Simulation summary

r2SCAN+rVV10 gives Rb2KUTe4 (rubidium potassium uranium telluride) (P2/m) a density-of-states mass of conduction electrons of 7.7 mₑ, an effective density of states for electrons at T = 300 K of 5.4e+20 cm^-3, an energy separation to the next conduction band of the same spin of 0.05 eV, an effective mass of holes of 1.3 mₑ, an effective hole mass for density of states calculations of 1.3 mₑ and a 300 K effective density of valence-band states NV of 3.5e+19 cm^-3.

DFT-r2SCAN predicts that Ba6Y2PtRu3O18 (P3m1) has a density-of-states mass of conduction electrons of 5.2 mₑ, an effective density of states for electrons at T = 300 K of 2.9e+20 cm^-3, an energy separation to the next conduction band of the same spin of 0.16 eV, an effective mass of holes of 9.5 mₑ, an effective hole mass for density of states calculations of 5.7 mₑ and a 300 K effective density of valence-band states NV of 3.4e+20 cm^-3.